Compound & System & Functional & Remark & Energy relative to the wurtzite phase [meV per formula unit] \\
\hline
Ca+Hf co-substituted Al0.75Sc0.25N in the zinc blende structure (cation site fractions: Ca 2.08%, Hf 2.08%) & fully relaxed, single Al34Sc12HfCaN48 SQS & DFT (PBEsol) & not checked against measurements & 107.9 \\
rocksalt (RS) Al0.75Sc0.25N supercell with substitutional doping of 4.17 Zn per 100 cations and 4.17 O per 100 anions & fully relaxed, single Al34Sc12Zn2N46O2 SQS & DFT-LDA & the same calculation in r2SCAN+rVV10 missed its lab check & 78.2 \\
cation-deficient rocksalt Al0.67Sc0.33N with 6.25% Si and 2.08% compensating vacancies on the cation sublattice & fully relaxed, single Al28Sc16Si3N48 SQS & r2SCAN+rVV10 & this method missed its lab check & 132.1 \\
cubic rocksalt (B1) GaN with zinc and silicon substituting 4.17% and 4.17% of the cations, respectively & fully relaxed, single Ga44Zn2Si2N48 SQS & HSE06 on r2SCAN+rVV10 geometries & the same calculation in r2SCAN+rVV10 missed its lab check & 940.1 \\
vacancy-compensated ZB Al0.83Sc0.17N (2.08% of cation sites and 2.08% of N sites vacant) & fully relaxed, single Al39Sc8N47 SQS & r2SCAN+rVV10 & not checked against measurements & 90.8 \\
h-BN-like ZnO with 50% Mg substitution on the cation sublattice, layers constrained to be planar & fully relaxed, single Zn24Mg24O48 SQS & r2SCAN meta-GGA & not checked against measurements & 17.5 \\
layered hexagonal GaN alloyed with Ca and Ta (16.7% and 8.33% of the cation sublattice, respectively), flat layers imposed & fully relaxed, single Ga36Ca8Ta4N48 SQS & HSE06 on r2SCAN+rVV10 geometries & not checked against measurements & 333.0 \\
halite-type ZnO with magnesium replacing 50% of the host cations & fully relaxed, single Zn24Mg24O48 SQS & r2SCAN+rVV10 & this method missed its lab check & -59.8 \\
cubic rocksalt (B1) AlN with zinc and tungsten substituting 6.25% and 2.08% of the cations, respectively & fully relaxed, single Al44Zn3WN48 SQS & DFT-LDA & the same calculation in r2SCAN+rVV10 missed its lab check & 208.6 \\
h-BN-like AlN with 41.7% Cr substitution on the cation sublattice, layers constrained to be planar & fully relaxed, single Al28Cr20N48 SQS & r2SCAN meta-GGA & not checked against measurements; an electronic state is unsure; a structure has almost no gap, so the k-mesh may be too coarse; sensitive to the k-mesh or electronic state & 6.8 \\
halite-type AlN with scandium replacing 25% of the host cations & fully relaxed, single Al36Sc12N48 SQS & r2SCAN+rVV10 & this method missed its lab check & 90.4 \\
layered hexagonal (held flat) GaN with Mg on 8.33% of the cation sites and Ti on 8.33% of the cation sites & stress-free, one quasi-random Ga40Mg4Ti4N48 cell & DFT-LDA & not checked against measurements & 341.1 \\
layered hexagonal AlN alloyed with Mg and Si (8.33% and 8.33% of the cation sublattice, respectively), flat layers imposed & fully relaxed, single Al40Mg4Si4N48 SQS & r2SCAN meta-GGA & not checked against measurements & 222.0 \\
layered hexagonal GaN alloyed with Ca and Nb (4.17% and 2.08% of the cation sublattice, respectively), flat layers imposed & fully relaxed, single Ga45Ca2NbN48 SQS & r2SCAN meta-GGA & not checked against measurements & 431.2 \\
halite-type AlN with yttrium replacing 25% of the host cations & fully relaxed, single Al36Y12N48 SQS & HSE06 on r2SCAN+rVV10 geometries & the same calculation in r2SCAN+rVV10 missed its lab check & 379.9 \\
rock salt Ga0.75Sc0.25N with compensating vacancies on 2.08% of the cation sites and compensating vacancies on 2.08% of the N sites & stress-free, one quasi-random Ga35Sc12N47 cell & DFT-LDA & the same calculation in r2SCAN+rVV10 missed its lab check & 359.5 \\
Zn+Ti co-substituted AlN in the zinc blende structure (cation site fractions: Zn 4.17%, Ti 4.17%) & fully relaxed, single Al44Zn2Ti2N48 SQS & r2SCAN meta-GGA & not checked against measurements & 55.9 \\
halite-type Al0.75Sc0.25N with boron replacing 8.33% of the host cations & fully relaxed, single Al32Sc12B4N48 SQS & r2SCAN+rVV10 & this method missed its lab check & 176.9 \\
halite-type Al0.83Sc0.17N with yttrium replacing 2.08% of the host cations & fully relaxed, single Al39Sc8YN48 SQS & DFT (PBEsol) & the same calculation in r2SCAN+rVV10 missed its lab check & 134.5 \\
halite-type GaN with dysprosium replacing 16.7% of the host cations & fully relaxed, single Ga40Dy8N48 SQS & HSE06 on r2SCAN+rVV10 geometries & the same calculation in r2SCAN+rVV10 missed its lab check & 684.2 \\
germanium-doped, cation-deficient AlN, hexagonal BN-like polymorph with planarity enforced, 12.5% dopant and 4.17% compensating vacancies on cation sites & fully relaxed, single Al40Ge6N48 SQS & r2SCAN meta-GGA & not checked against measurements & 236.8 \\
layered hexagonal (held flat) AlN with Mg on 8.33% of the cation sites and Hf on 8.33% of the cation sites & stress-free, one quasi-random Al40Mg4Hf4N48 cell & DFT (PBEsol) & not checked against measurements & 114.5 \\
halite-type AlN with indium replacing 25% of the host cations & fully relaxed, single Al36In12N48 SQS & r2SCAN meta-GGA & the same calculation in r2SCAN+rVV10 missed its lab check & 561.2 \\
Cd-substituted ZnO in the zinc blende structure, with a Cd cation site fraction of 41.7% & fully relaxed, single Zn28Cd20O48 SQS & DFT (PBEsol) & not checked against measurements & 10.1 \\
La-substituted AlN in the zinc blende structure, with a La cation site fraction of 8.33% & fully relaxed, single Al44La4N48 SQS & r2SCAN+rVV10 & not checked against measurements & 95.0 \\
cubic rocksalt (B1) AlN with calcium and titanium substituting 8.33% and 8.33% of the cations, respectively & fully relaxed, single Al40Ca4Ti4N48 SQS & DFT-LDA & the same calculation in r2SCAN+rVV10 missed its lab check & 144.8 \\
zinc-blende phase of GaN in which calcium substitution for 6.25% of the cations is compensated by vacancies on 2.08% of the nitrogen sublattice & fully relaxed, single Ga45Ca3N47 SQS & r2SCAN+rVV10 & not checked against measurements & 23.1 \\
La-substituted GaN in the zinc blende structure, with a La cation site fraction of 8.33% & fully relaxed, single Ga44La4N48 SQS & DFT (PBEsol) & not checked against measurements; sensitive to the k-mesh or electronic state & 16.0 \\
h-BN-like Ga0.75Sc0.25N with 2.08% Gd substitution on the cation sublattice, layers constrained to be planar & fully relaxed, single Ga35Sc12GdN48 SQS & r2SCAN meta-GGA & not checked against measurements & 271.8 \\
Sc-substituted AlN in the zinc blende structure, with a Sc cation site fraction of 33.3% & fully relaxed, single Al32Sc16N48 SQS & r2SCAN meta-GGA & not checked against measurements & 49.1 \\
zinc blende Ga0.75Sc0.25N with O on 12.5% of the anion sites and compensating vacancies on 4.17% of the cation sites & stress-free, one quasi-random Ga34Sc12N42O6 cell & r2SCAN meta-GGA & not checked against measurements & 53.6 \\
Mg-substituted ZnO in the zinc blende structure, with a Mg cation site fraction of 25% & fully relaxed, single Zn36Mg12O48 SQS & r2SCAN meta-GGA & not checked against measurements & 25.2 \\